First-principles data

Formula; Space group; Theory; Result
TaNb2C2; R-3m; the RPA on formation and cohesion (on r2SCAN's orbitals); "formation energy in the random phase approximation -0.67 eV/atom; RPA atomization energy per atom 7.91 eV/atom"
Sr3MgTa2O9; P-3m1; DFT-HSE06; calculated bandgap energy 4.9 eV